First-principles data

Task: estimate the SevenNet-l3i5 (machine-learned potential) result for monoclinic YAgS<sub>2</sub> [P2/m].
Answer: V/N 23.5 Å^3/atom

Q: What does HSE06 give for orthorhombic NbV<sub>2</sub>MoB<sub>4</sub> [Amm2]?
A: The V/N is 9.8 Å^3/atom.

Q: What does TM give for hexagonal ScTiB<sub>4</sub> [P6/mmm] (1 + 1 superlattice)?
A: The V/N is 9.1 Å^3/atom.

Q: What does PBEsol give for anti-K2NiF4-type Ca<sub>4</sub>As<sub>2</sub>O?
A: The V/N is 22.1 Å^3/atom.